First-principles data

Formula; Symmetry; Functional; Result
tetragonal Pu2Ni2Sn; P4/mbm; r²SCAN; "mean Bader charge (Pu) 1.11 e; mean Bader charge (Ni) -0.82 e; mean Bader charge (Sn) -0.57 e"
hexagonal LaPtSn; P-62m; r²SCAN; "unscreened plasma energy of free electrons 2.09 eV; least unscreened plasma energy over polarisations 1.60 eV; lowest plasmon 13.48 eV; plasmonic quality −ε1/ε2 at 633 nm 0.03; sunlight absorbed by an opaque piece 47 %; daylight through a 10 nm film 24 %"